Calculated properties

## CeGdAs (I4/mmm)
r2SCAN results
Gd 4f PDOS per atom integrated over occupied states: 7.0
occupied Gd 4f band center relative to the Fermi level: -5.76 eV
As 4s PDOS per atom integrated over occupied states: 1.5
occupied As 4s band center relative to the Fermi level: -11.09 eV
As 4p PDOS per atom integrated over occupied states: 3.7
occupied As 4p band center relative to the Fermi level: -3.14 eV

## sodium thorium neptunium sulfide Na4ThNp3S8 (#166)
r2SCAN results
formation energy: -1.92 eV/atom